Q: What does r²SCAN give for ordered Hf0.75Zr0.25O2 (No. 3)?
A: The V/N is 12.3 Å^3/atom.